First-principles data

C on O's site next to W on Hf's site in HfZrO4 (space group Pc) (polar orthorhombic phase, Hf and Zr in alternate (001) planes, charge -1, at a 3-fold site of O, C1 symmetry) was studied in PBEsol at r2SCAN's lattice, where its C–W bond length at the defect equals 1.809 Å.